First-principles data

Crystal; Symmetry; Theory; Remark; Result; expt.
orthorhombic CsLiAc₂Se₄; Cmcm; r²SCAN+rVV10; -; "shortest Li–Se bond length 2.56 angstrom; shortest Ac–Se bond length 3.05 angstrom; shortest Cs–Se bond length 3.65 angstrom"; -
Na3Cd2NpS6; C2/m; r2SCAN meta-GGA; -; conduction-band effective mass 4.90 m_0; -
orthorhombic Fr₂PdPo₂; Immm; r²SCAN+SOC; -; "spin-orbit-induced spin splitting in the valence band 0.00 meV; linear spin-splitting coefficient for holes 0.00 eV Å; spin-splitting energy ΔE (CB) 0.00 meV; spin-splitting coefficient α_CB 0.00 eV Å"; -
cubic Ba₂YOsO₆; Fm3̄m; r²SCAN shifted to the HSE06 gap; -; "n_∞ 2.21; high-frequency dielectric constant 4.88; refractive index at 589 nm 2.37; direct absorption edge (α = 1 μm⁻¹) 2.79 eV; theoretical absorption onset energy minus bandgap 0.89 eV; direct absorption edge (α = 10 μm⁻¹) 2.88 eV"; -
monoclinic C₇H₆ClNO₃S; P2₁/c; r²SCAN+rVV10; -; "m_e* at 4° from [101̄] 4.6 m_0; m_e* at 15° from [101] 9.4 m_0; electron effective mass along b 13 m_0"; -
orthorhombic SrMg₅Pt₂; Immm; r2SCAN meta-GGA; metallic, and in good metals electrons carry most of the heat; "ratio of bulk modulus to shear modulus 2.07; longitudinal wave velocity 3.90 km/s; shear-wave speed c_s 2.11 km/s; mean sound velocity v_m 2.36 km/s; θ_Debye 248 K; κ_L,min 0.57 W m⁻¹ K⁻¹"; -
Sc2Au2Zn; P4/mbm; r2SCAN meta-GGA; -; "number of electrons in occupied 3d states per Sc atom 2.0; centroid of the occupied Sc 3d PDOS (E_F = 0) -2.26 eV; number of electrons in occupied 5d states per Au atom 9.6; centroid of the occupied Au 5d PDOS (E_F = 0) -5.37 eV; number of electrons in occupied 3d states per Zn atom 10; centroid of the occupied Zn 3d PDOS (E_F = 0) -7.19 eV"; -
orthorhombic Y₄InGaO; Cmcm; r2SCAN meta-GGA; -; "number of electrons in occupied 4s states per Ga atom 1.2; centroid of the occupied Ga 4s PDOS (E_F = 0) -6.08 eV; number of electrons in occupied 4p states per Ga atom 2.7; centroid of the occupied Ga 4p PDOS (E_F = 0) -1.44 eV; number of electrons in occupied 2p states per O atom 4.9; centroid of the occupied O 2p PDOS (E_F = 0) -6.14 eV"; -
hexagonal Hf₂CAs; P6₃/mmc; r2SCAN meta-GGA; -; "principal EFG component V_zz at the As site -1.15 ×10²¹ V/m²; asymmetry parameter η of the As EFG tensor 0.00; As NQCC (absolute value) 8.68 MHz; highest ν_NQR(As) 4.34 MHz"; -
orthorhombic Rb₃OsO₅; Cmcm; r²SCAN shifted to the HSE06 gap; -; "theoretical absorption onset energy minus bandgap 0.13 eV; direct absorption edge (α = 10 μm⁻¹) 2.38 eV; direct absorption coefficient at 589 nm 0.28 per μm; ideal solar conversion efficiency of a 0.5 micron thick PV cell without phonon-assisted absorption 14.1 %"; -
rhombohedral CsAuBr₂; R3̄m; HSE06 hybrid DFT; -; theoretical E_g 4.48 eV; -
ramsdellite MnO2; Pnma; HSE06 hybrid DFT; -; theoretical minimum direct band gap 3.04 eV; MnO2 (β, P42/mnm): band gap = 0.26 eV
orthorhombic NaAlOS; Pmc2₁; r2SCAN meta-GGA; -; E_form -2.14 eV atom⁻¹; -
Mn2V3W(PO4)6; P1; r²SCAN+U; -; "modulus of the Mn atomic spin moment with SO coupling 4.31 μB; modulus of the V atomic spin moment with SO coupling 1.51 μB; modulus of the W atomic spin moment with SO coupling 0.43 μB"; -
cubic Cs₂ReBr₆; Fm3̄m; r²SCAN+rVV10; -; "shortest Re–Br bond length 2.52 angstrom; shortest Cs–Br bond length 3.76 angstrom"; -
C14 GdRu₂; -; r2SCAN meta-GGA; -; "CIELAB lightness L* 83; colour parameter a* -1; yellowness (b*) 3; chroma in the CIE L*a*b* colour space 3"; -